First-principles data

Formula, Space group, Functional, Remark, m_h* in the heaviest direction (HSE06) [m_e]
Ag1 In1 Se3 Zn1, #8, DFT-HSE06, or more, 50